| Compound | Space group | Theory | Result |
|---|---|---|---|
| SrCo4Al8 | I4/mmm | r²SCAN | strontium 4d density of states at the Fermi energy per eV per strontium atom 0.32; cobalt 3d density of states at the Fermi energy per eV per cobalt atom 0.78; aluminum 3p density of states at the Fermi energy per eV per aluminum atom 0.19 |
| Ba3In2Sn9 | Immm | r²SCAN | L* 84; color coordinate a* 2; b* coordinate in CIELAB colour space 2; CIE 1976 a,b chroma 3 |